We ran HSEsol on HfSn4S9Se in Cm (remark: doubtful) and found that its electron band mass is 0.77 m_e.
We ran rVV10 on TiP<sub>2</sub>O<sub>6</sub>F<sub>2</sub> in P-3m1, no. 164 (remark: doubtful) and found that its electron band mass is 1.41 m_e.